Computed values

| formula | system | method | remark | result |
|---|---|---|---|---|
| Si$_{28}$B$_6$P$_4$O$_{75}$ glass (a borophosphosilicate with Si, B and P in the atomic proportions 14:3:2) | reaction Si-O + H2O → Si-OH + H-O of one molecule with one Si-O bond, site selected as typical, Si–O distance 1.64 Å, first shell of 4 O for the attacked Si and 2 Si for the leaving O, Si–O–Si = 128° | r2SCAN+rVV10 | the glass is a bond-switching model; a higher saddle may lie on the way | ZPE(TS) − ZPE(free gas) − ZPE(empty glass) 0.03 eV |
| normal-density amorphous SiO$_2$ generated by bond switching | reaction Si-O + HF → Si-F + H-O of one molecule with one Si-O bond, for cleavage of one 1.62 Å bond selected for a low transition-state energy, where the attacked Si has 4 O neighbors and the departing O has 2 Si neighbors, with an Si–O–Si angle of 122° | r2SCAN+rVV10 | the glass is a bond-switching model; the attacked bond doesn't fully break | ZPE(TS) − ZPE(free gas) − ZPE(empty glass) -0.02 eV; ZPVE contribution to the reaction energy ΔE$_r$ (w.r.t. the gas-phase reactant and guest-free glass) 0.12 eV |
| hydroxylated monoclinic-phase ZrO$_2$ ($\bar{1}$11), bridging OH site density 4.5 per nm² | reaction O-H* + SiH(NMe2)3 → O-SiH(NMe2)2* + HNMe2 (first ligand exchange), 1.33 nm² simulation cell | r2SCAN+rVV10 | - | ZPE(TS) − ZPE(separated reactants) 0.06 eV; ZPE correction to the reaction energy, separated reactants → separated products -0.01 eV |
| Si$_2$N$_2$O in non-crystalline form | reaction Si-O + NH3 → Si-NH2 + H-O of one molecule with one Si-O bond, single typical site: bond length 1.61 Å, Si under attack with 3 O and 1 N neighbors, departing O with 2 Si neighbors and a bond angle of 122° | r2SCAN+rVV10 | a learned potential made the glass; the attacked bond doesn't fully break | ZPE(TS) − ZPE(free gas) − ZPE(empty glass) 0.04 eV |
| model native oxide of Cu: Cu$_2$O(100), bridging OH coverage 5.6 per nm² | reaction O-H* + Mo(MeCp)(CO)2(NO) → O-Mo(CO)2(NO)* + MeCpH (Mo(MeCp)(CO)2(NO) = dicarbonyl(methylcyclopentadienyl)(nitrosyl)molybdenum), 1.43 nm² periodic slab model | r2SCAN+rVV10 | - | ΔZPE‡ relative to the separated reactants -0.12 eV |
| Si$_{52}$N$_{56}$H$_{16}$ supercell representing Si-rich amorphous SiN:H with 13 at% H | reaction Si-N + NH3 → Si-NH2 + H-N of one molecule with one Si-N bond, a single 1.71 Å bond taken as typical, Si under attack has 1 Si–H and 3 Si–N bonds, leaving N bridges 3 Si with angles of 115° and 118° to the attacked bond | r2SCAN+rVV10 | the glass is a bond-switching model; the attacked bond doesn't fully break; includes a lasting rearrangement of the glass | ZPE(TS) − ZPE(free gas) − ZPE(empty glass) 0.04 eV |
| F-doped silicon oxide (SiOF) with 7 at.% F (amorphous Si$_{36}$F$_8$O$_{68}$ model) | reaction Si-O + HF → Si-F + H-O of one molecule with one Si-O bond, for cleavage of one 1.63 Å bond selected for a low transition-state energy, where the attacked Si has 4 O neighbors and the departing O has 2 Si neighbors, with an Si–O–Si angle of 132° | r2SCAN+rVV10 | the glass is a bond-switching model; the highest of 2 saddles | ZPE(TS) − ZPE(free gas) − ZPE(empty glass) -0.01 eV |
| amorphous SiO_x (x = 1.5) in a supercell of composition Si$_{44}$O$_{66}$ | reaction Si-Si + NH3 → Si-NH2 + H-Si of one molecule with one Si-Si bond, at a 2.29 Å bond chosen as representative, where the Si under attack is bound to 2 O and 2 Si and the departing Si to 1 O and 3 Si, the latter's back bonds at 101°, 104° and 110° to the bond | r2SCAN+rVV10 | the glass is a bond-switching model; other bonds change too | ZPE(TS) − ZPE(free gas) − ZPE(empty glass) -0.02 eV |
| hydroxylated α-Al2O3(0001), with 5.1 terminal OH and 5.1 bridging OH per nm² | reaction O-H* + HfCl4 → O-HfCl3* + HCl (first ligand exchange), computational cell spanning 1.37 nm^2 | r2SCAN+rVV10 | - | ΔZPE (separated reactants → transition state) -0.16 eV; ZPE correction to the reaction energy from separated reactants to separated products -0.17 eV |
| Si$_4$O$_5$N$_2$ in non-crystalline form | reaction Si-O + HF → Si-F + H-O of one molecule with one Si-O bond, single typical site: bond length 1.61 Å, Si under attack with 2 O and 2 N neighbors, departing O with 2 Si neighbors and a bond angle of 167° | r2SCAN+rVV10 | a learned potential made the glass; other bonds change too; a higher saddle may lie on the way | ZPE(TS) − ZPE(free gas) − ZPE(empty glass) 0.04 eV |
| amorphous SiBCN with 8% H (modelled as Si28B24N54C8H10) | reaction B-N + HF → B-F + H-N of one molecule with one B-N bond, at one 1.51 Å bond picked as typical, with the attacked B bonded to 2 N and 1 C, and the leaving N to 1 B and 2 Si at angles of 124° and 140° to the bond | r2SCAN+rVV10 | the glass is a bond-switching model; this glass's gap and easiest reactions may be those of defects; the attacked bond doesn't fully break | ZPE(TS) − ZPE(free gas) − ZPE(empty glass) -0.03 eV; ZPVE contribution to the reaction energy ΔE$_r$ (w.r.t. the gas-phase reactant and guest-free glass) 0.12 eV |
| amorphous HfO2 with 6.7 OH per nm² | reaction C4H9S* + H2 → BuSH + H* at a full inhibitor layer of butanethiol (bound by BuSH + OH* → C4H9S* + H2O; 3.3 per nm²), 1.19 nm² cell | r2SCAN+rVV10 | one patch of a glass that a learned potential made | ΔZPE‡ relative to the separated reactants 0.09 eV |
| amorphous Si$_{40}$O$_{40}$N$_{18}$C$_{10}$H$_{14}$ cell representing SiOCN with 11 at.% H | reaction Si-O + HF → Si-F + H-O of one molecule with one Si-O bond, one representative bond, r = 1.63 Å, attacked atom Si (neighbors O ×2, N ×1, C ×1), leaving atom O (neighbors Si ×2, bond angle 126°) | r2SCAN+rVV10 | the glass is a bond-switching model; the attacked bond doesn't fully break | ZPE(TS) − ZPE(free gas) − ZPE(empty glass) 0.00 eV; ZPVE contribution to the reaction energy ΔE$_r$ (w.r.t. the gas-phase reactant and guest-free glass) 0.12 eV |
| amorphous SiOC (9 at.% C, no H, modeled as Si$_{42}$C$_{10}$O$_{64}$) | reaction Si-O + HCl → Si-Cl + H-O of one molecule with one Si-O bond, site selected as typical, Si–O distance 1.63 Å, first shell of 4 O for the attacked Si and 2 Si for the leaving O, Si–O–Si = 134° | r2SCAN+rVV10 | the glass is a bond-switching model; rough, as the saddle's unstable mode wasn't resolved; the attacked bond doesn't fully break | ZPE(TS) − ZPE(free gas) − ZPE(empty glass) 0.13 eV |
| Si$_{32}$C$_{16}$O$_{48}$H$_{32}$ supercell representing OSG (SiCOH) with one CH$_2$ bridge per three oxygen bridges | reaction Si-O + HCl → Si-Cl + H-O of one molecule with one Si-O bond, site selected as typical, Si–O distance 1.62 Å, first shell of 4 O for the attacked Si and 2 Si for the leaving O, Si–O–Si = 144° | r2SCAN+rVV10 | the glass is a bond-switching model; the attacked bond doesn't fully break | ZPE(TS) − ZPE(free gas) − ZPE(empty glass) 0.13 eV; ZPVE contribution to the reaction energy ΔE$_r$ (w.r.t. the gas-phase reactant and guest-free glass) 0.15 eV |
| Ta$_2$O$_5$ in non-crystalline form | reaction Ta-O + NH3 → Ta-NH2 + H-O of one molecule with one Ta-O bond, at a typical 2.13 Å bond making Ta–O–Ta angles of 98° and 147°, target Ta bonded to 6 O, leaving O to 3 Ta | r2SCAN+rVV10 | a learned potential made the glass; rough, as the saddle's unstable mode wasn't resolved; the attacked bond doesn't fully break | ZPE(TS) − ZPE(free gas) − ZPE(empty glass) 0.08 eV |
| P-doped amorphous SiO2 (PSG) with eight Si atoms for every P atom (simulation cell Si$_{32}$P$_4$O$_{74}$) | reaction Si-O + H2O → Si-OH + H-O of one molecule with one Si-O bond, attack on the Si of one SiO4 unit, at a 1.65 Å bond selected for a low-lying product, leaving O attached to 1 P and 1 Si at an angle of 130° | r2SCAN+rVV10 | the glass is a bond-switching model; rough, as the saddle's unstable mode wasn't resolved | ZPE(TS) − ZPE(free gas) − ZPE(empty glass) 0.02 eV |
| porous organosilicate glass (SiCOH) with two methyl groups to three Si (modelled as Si27C18O45H54) | reaction Si-O + HCl → Si-Cl + H-O of one molecule with one Si-O bond, at one 1.62 Å bond picked as typical, with the attacked Si bonded to 3 O and 1 C, and the leaving O to 2 Si at an angle of 141° to the bond | r2SCAN+rVV10 | the glass is a bond-switching model; rough, as the saddle's unstable mode wasn't resolved | ZPE(TS) − ZPE(free gas) − ZPE(empty glass) 0.11 eV |
| amorphous hydrogenated silicon carbonitride (a-SiCN:H) containing 39 at.% hydrogen (Si$_{36}$N$_{22}$C$_{28}$H$_{54}$ model) | reaction Si-CH3 + H2S → Si-SH + CH4 of one molecule with one Si-CH3 bond, for a single Si–C bond of 1.87 Å chosen as representative, the attacked Si having 1 H and 3 C nearest neighbours and the leaving C having 3 H and 1 Si, at 105°, 113° and 114° to the bond | r2SCAN+rVV10 | the glass is a bond-switching model; the highest of 2 saddles | ZPE(TS) − ZPE(free gas) − ZPE(empty glass) 0.04 eV |
| amorphous La2Si2O7 | reaction Si-O + H2O → Si-OH + H-O of one molecule with one Si-O bond, at one 1.64 Å bond picked as typical, with the attacked Si bonded to 4 O, and the leaving O to 1 Si and 2 La at angles of 95° and 118° to the bond | r2SCAN+rVV10 | a learned potential made the glass; other bonds change too; the highest of 3 saddles; rough, as the saddle's unstable mode wasn't resolved; a higher saddle may lie on the way | ZPE(TS) − ZPE(free gas) − ZPE(empty glass) 0.08 eV |
| SiN:H (amorphous, H content 20 at.%, model Si$_{44}$N$_{62}$H$_{26}$) | reaction Si-H + NH3 → Si-NH2 + H2 of one molecule with one Si-H bond, single site chosen for low TS energy, bond length: 1.48 Å, attacked Si coordination: H 1.48 Å, N 1.72 Å, N 1.73 Å, N 1.75 Å, leaving H coordination: 1 Si | r2SCAN+rVV10 | the glass is a bond-switching model; the highest of 2 saddles; rough, as the saddle's unstable mode wasn't resolved | ZPE(TS) − ZPE(free gas) − ZPE(empty glass) 0.09 eV |
| a-SiC:H with 42 at.% H (modeled as Si$_{40}$C$_{44}$H$_{60}$) | reaction Si-Si + H2O → Si-OH + H-Si of one molecule with one Si-Si bond, at a 2.41 Å bond chosen as representative, where the Si under attack is bound to 3 C and 1 Si and the departing Si to 3 C and 1 Si, the latter's back bonds at 100°, 104° and 118° to the bond | r2SCAN+rVV10 | the glass is a bond-switching model; the highest of 2 saddles | ZPE(TS) − ZPE(free gas) − ZPE(empty glass) -0.04 eV |
| Cu(100), with half a layer of Cl in fourfold hollows (c(2×2)) | reaction Cl* + BuSH → SBu* + HCl (BuSH = butanethiol), 1.01 nm² periodic slab model | r2SCAN+rVV10 | - | ΔZPE‡ relative to the separated reactants -0.02 eV |
| Zn$_2$SiO$_4$ in non-crystalline form | reaction Si-O + HF → Si-F + H-O of one molecule with one Si-O bond, attack on Si with 4 O ligands, at one bond of length 1.6 Å selected for a low TS, leaving O attached to 1 Si and 1 Zn at 109° relative to the bond | r2SCAN+rVV10 | a learned potential made the glass; other bonds change too; rough, as the saddle's unstable mode wasn't resolved; a higher saddle may lie on the way | ZPE(TS) − ZPE(free gas) − ZPE(empty glass) 0.09 eV |
| amorphous Zr2Al2O7 | reaction Al-O + NH3 → Al-NH2 + H-O of one molecule with one Al-O bond, at one 1.79 Å bond picked for a low product, with the attacked Al bonded to 4 O, and the leaving O to 2 Al and 1 Zr at angles of 112° and 135° to the bond | r2SCAN+rVV10 | a learned potential made the glass; other bonds change too; rough, as the saddle's unstable mode wasn't resolved; the attacked bond doesn't fully break | ZPE(TS) − ZPE(free gas) − ZPE(empty glass) 0.06 eV |
| CaMgSi$_2$O$_6$ in non-crystalline form | reaction Ca-O + H2O → Ca-OH + H-O of one molecule with one Ca-O bond, at one 2.36 Å bond picked as typical, with the attacked Ca bonded to 6 O, and the leaving O to 1 Si, 1 Mg and 1 Ca at angles of 104° and 129° to the bond | r2SCAN+rVV10 | a learned potential made the glass; other bonds change too; the attacked bond doesn't fully break | ZPE(TS) − ZPE(free gas) − ZPE(empty glass) 0.09 eV; ZPVE contribution to the reaction energy ΔE$_r$ (w.r.t. the gas-phase reactant and guest-free glass) 0.11 eV |